Simulation summary

cubic Al3Sc [Pm-3m], V_Sc–Br complex, Br at a site neighboring 12 Al
functional: PBEsol on rescaled r2SCAN geometries
remark: not checked against measurements
ZPE-uncorrected E_bind(Br_i–vacancy) with attraction taken as positive: 2.95 eV
Br–vacancy binding energy (relative to interstitial Br, positive for attraction, with r2SCAN ZPE correction): 2.95 eV

cubic Ni [Fm-3m], Br bound to a monovacancy, FM state, Br 12-fold coordinated to Ni
functional: RPBE
remark: not checked against measurements; the small cell strains the interstitial, raising its energy
ZPE-uncorrected E_bind(Br_i–vacancy) with attraction taken as positive: 4.84 eV
Eb of interstitial Br to the vacancy (with ZPE, Eb > 0 for attraction): 4.87 eV

TiSi [Pnma], Br trapped at a vacancy of Ti, Br next to 4 Si and 4 Ti, host Si displaced off the lattice sites
functional: r²SCAN
remark: not checked against measurements; the lowest interstitial has a host atom off its site, which may take a high barrier to reach; in the undisturbed crystal it would dissolve less, bind to vacancies more strongly and perhaps move faster; the small cell strains the interstitial, raising its energy
ZPE-uncorrected E_bind(Br_i–vacancy) with attraction taken as positive: 4.67 eV
Eb of interstitial Br to the vacancy (with ZPE, Eb > 0 for attraction): 4.67 eV

hexagonal Ti5Si3 [P63/mcm], V_Ti–Br complex, energetically most favorable Ti site, Br adjacent to 5 Ti and 3 Si
functional: r²SCAN
remark: not checked against measurements; includes the vacancy's move to another kind of site
ZPE-uncorrected E_bind(Br_i–vacancy) with attraction taken as positive: 0.37 eV
Eb of interstitial Br to the vacancy (with ZPE, Eb > 0 for attraction): 0.38 eV